At the r²SCAN level, tetragonal Al2BCo2Y [P4/mmm, no. 123] shows a normalized volume derivative of the magnetic moment, (V/M)(dM/dV) of 1.65 and a bulk modulus of 136 GPa.
At the r²SCAN level, rhombohedral AgCr8Cu3Se16 [R3m, no. 160] shows a normalized volume derivative of the magnetic moment, (V/M)(dM/dV) of 0.58 and a bulk modulus of 77.9 GPa.
According to r²SCAN, monoclinic Cu2La2O5 [C2/c, no. 15] has a normalized volume derivative of the magnetic moment, (V/M)(dM/dV) of 0.37 and a bulk modulus of 141 GPa.
At the r²SCAN level, tetragonal As2FeNiSr [I-4m2, no. 119] shows a normalized volume derivative of the magnetic moment, (V/M)(dM/dV) of 0.54 and a bulk modulus of 66.4 GPa.
At the r²SCAN level, cubic CoCuInZr [F-43m, no. 216] shows a normalized volume derivative of the magnetic moment, (V/M)(dM/dV) of 0.97 and a bulk modulus of 129 GPa.
According to r2SCAN+U, cubic Ni3O12Pd4Sr [Im-3, no. 204] has a normalized volume derivative of the magnetic moment, (V/M)(dM/dV) of 0.07 and a bulk modulus of 204 GPa.
According to r²SCAN, rhombohedral Co4Si3Zn [R3, no. 146] has a normalized volume derivative of the magnetic moment, (V/M)(dM/dV) of 1.18 and a bulk modulus of 211 GPa.
According to r2SCAN+rVV10, rhombohedral InP2S6 [R3, no. 146] has a normalized volume derivative of the magnetic moment, (V/M)(dM/dV) of 0.49 and a bulk modulus of 20.8 GPa.